Computed values

reaction SnOI2(g) + e⁻ → SnI2(g) + O⁻(g) by ωB97M-V//ωB97X-D3(BJ) (remark: not checked against measurements) → thermochemical threshold energy at 0 K 0.98 eV
amorphous HfO2 with 6.7 F/nm², ligand transfer F* + SiCl4 → Cl* + SiFCl3, which hands Cl to a top Hf atom (originally bonded to 5 F and 1 O), 1.19 nm² cell by r2SCAN+rVV10 (remark: one patch of a glass that a learned potential made; the surface is metastable, as it has a lower form) → Cl-Hf distance at the transition state (a bond that the reaction forms) 2.58 Å, Si-F distance at the transition state (a bond that the reaction forms) 1.74 Å, Si-Cl distance at the transition state (a bond that the reaction breaks) 2.37 Å, F-Hf distance at the transition state (a bond that the reaction breaks) 2.16 Å, lower bound on the transition state's imaginary frequency 49 cm-1
threefold-coordinated Ge atom with one dangling bond and three Ge neighbours, near the interface between GeO2 and Ge(001) (model no. 2), 2.3 Å into the Ge from interface 1 by HSE (remark: one site in one model; one charge is only metastable; this method failed its lab check on Si and SiC) → transition level above valence band of Ge (+1/0) -0.24 eV, transition level below conduction band of Ge (+1/0) 0.90 eV, transition level above valence band of amorphous GeO2 (+1/0) 3.00 eV, transition level below conduction band of amorphous GeO2 (+1/0) 2.19 eV, transition level above valence band of Ge (0/-1) -0.02 eV, transition level below conduction band of Ge (0/-1) 0.68 eV
interstitial H in amorphous InGaZnO4 of low density (5.24 g/cm³), 168-atom sample no. 4, Fermi level at the conduction band minimum, against ½H2 by DD-PBE0 (remark: a learned potential made the glass; the activation energy is too high, to judge by measurements; the highest saddle's energy is only estimated) → lowest formation energy plus long-range migration barrier (charge +1) 0.91 eV
gas-phase dissociative ionization e⁻ + ZrF(NMe2) → Zr(NMe2) + F⁺ + 2 e⁻ by CCSD(T)//ωB97X-D3(BJ) (remark: not checked against measurements; a ground state's spin is unsure) → thermochemical threshold energy at 0 K 23.87 eV
*IrCl(CO)3 + *AlI2 → *Ir(CO)3 + *AlClI2 on the mixed Al/Ir-terminated IrAl(110) surface by RPBE//rev-vdW-DF2 (remark: this method puts whole depositions too far uphill) → reaction energy (each species adsorbed separately) -1.50 eV
alpha-Al2O3 (space group R-3c), Si on Al's site next to a vacancy of Al, charge +1, spin 3/2, about C3 symmetry by DD-PBE0 on HSE06 geometries (remark: the ground state is unsure) → net spin on all the Al atoms -0.04 electrons, net spin on all the O atoms 3.04 electrons, net spin on all the Si atoms 0.00 electrons
amorphous Ga-Zn oxide (Ga:Zn = 1:1), O atom (bonded to 1 Ga and 2 Zn; 3.90 Å from the defect) at interstitial H (charge -1; as a hydroxyl; nearest metals Ga at 2.4 Å, Zn at 2.4 Å, Zn at 2.7 Å, Zn at 3.1 Å and Zn at 3.2 Å) by r²SCAN (remark: such values missed their lab check; a learned potential made the glass; metals trap two of the electrons, and in HSE06 such forms are almost never as stable as charge +1; includes a lasting rearrangement of the glass) → quadrupole coupling C_Q of ¹⁷O 4.50 MHz, field-gradient asymmetry η 0.37